DFT results

formula  space group  method  direct absorption onset at α = 1 μm⁻¹ [eV]  calculated onset–gap separation (E_onset − E_gap) [eV]  direct absorption onset at α = 10 μm⁻¹ [eV]  α_direct at λ = 589 nm [per μm]  photovoltaic efficiency limit of a 0.5 μm film from direct optical transitions [%]
Sr3MnTi2O9  P-3m1  r²SCAN+U shifted to the HSE06 gap  3.83  0.50  3.93  0.00  0.3
BaBO2(OH)  P2_1/c  r²SCAN shifted to the HSE06 gap  6.53  0.76  7.36  0.00  0.0
Na3MnSiO4(CO3)  P2_1/m  r²SCAN+U shifted to the HSE06 gap  3.55  0.19  4.42  0.00  1.0
Rb2VF5  P4/mmm  r²SCAN+U shifted to the HSE06 gap  6.21  2.43  6.24  0.00  0.0
C6H10CoN2O8  C2/c  r²SCAN+U+rVV10 shifted to the HSE06 gap  3.70  0.10  4.01  0.00  0.6
Li2BeH4  I-42m  r²SCAN shifted to the HSE06 gap  6.73  1.49  6.84  0.00  0.0
AgCu5F12  P-1  r²SCAN shifted to the HSE06 gap  2.79  0.05  2.82  0.00  7.1
CaCu2Si8O20  P-42_1c  r²SCAN shifted to the HSE06 gap  3.32  0.00  3.37  0.00  2.1
Ca2Zn(BO3)2  C2/m  r²SCAN shifted to the HSE06 gap  6.52  0.50  7.65  0.00  0.0
C7H15NO3  P2_1  r²SCAN+rVV10 shifted to the HSE06 gap  6.95  0.09  7.65  0.00  0.0
Rb2SrZn2S4  C2/m  r²SCAN+rVV10 shifted to the HSE06 gap  3.51  0.22  4.54  0.00  1.3
MgIn2O4  Imma  r²SCAN shifted to the HSE06 gap  3.24  0.27  3.93  0.00  2.4
MgSi16O32  P2/m  r²SCAN shifted to the HSE06 gap  3.30  0.05  3.37  0.00  2.2
C10H10BaO8S2  C2/c  r²SCAN+rVV10 shifted to the HSE06 gap  3.79  0.00  3.79  0.00  0.3
GaCl2  Pnna  r²SCAN+rVV10 shifted to the HSE06 gap  4.83  0.28  5.02  0.00  0.0
TlNiPuF6  P-31c  r²SCAN+U shifted to the HSE06 gap  4.69  0.83  7.22  0.00  0.0
Mn3SnBr8  R-3m  r²SCAN+U+rVV10 shifted to the HSE06 gap  3.79  0.36  4.15  0.00  0.3
CrOF  Pmmn  r²SCAN+U+rVV10 shifted to the HSE06 gap  4.08  0.00  4.81  0.00  0.0
C18H26N4NiO4  P-1  r²SCAN+rVV10 shifted to the HSE06 gap  4.92  0.45  4.98  0.00  0.0
K2NaNpO5  Immm  r²SCAN shifted to the HSE06 gap  4.21  1.15  4.26  0.00  0.2
TaAsO4  Pc  r²SCAN shifted to the HSE06 gap  4.11  0.19  4.54  0.00  0.0
KTaWO6  Ima2  r²SCAN shifted to the HSE06 gap  5.04  0.28  5.15  0.00  0.0
Be2FeF6  C2/c  r²SCAN+U shifted to the HSE06 gap  4.58  0.39  8.65  0.00  0.0
K3AcU2O9  P-3m1  r²SCAN shifted to the HSE06 gap + SOC  3.89  0.78  4.65  0.00  0.7
Tutton salt Rb2Cr(SO4)2·6H2O  -  r²SCAN+U shifted to the HSE06 gap  6.37  2.48  9.08  0.00  0.0
lanarkite (Pb2O(SO4))  -  r²SCAN shifted to the HSE06 gap  4.58  0.28  5.38  0.00  0.0
C14H10CdO6  P2/c  r²SCAN+rVV10 shifted to the HSE06 gap  4.08  0.13  4.12  0.00  0.0
huanghoite-(Ce) (BaCe(CO3)2F)  -  r²SCAN+U shifted to the HSE06 gap  6.35  1.79  7.88  0.00  0.0
Bi14O20(SO4)  Cm  r²SCAN shifted to the HSE06 gap + SOC  3.69  0.12  3.95  0.00  0.6
RbAgPS3  C2/m  r²SCAN+rVV10 shifted to the HSE06 gap  2.80  0.09  3.87  0.00  6.5
C10H7BrClNO  P-1  r²SCAN+rVV10 shifted to the HSE06 gap  3.48  0.04  3.55  0.00  1.3
C24H32N6NiO12  P-1  r²SCAN+rVV10 shifted to the HSE06 gap  4.85  0.70  4.90  0.00  0.0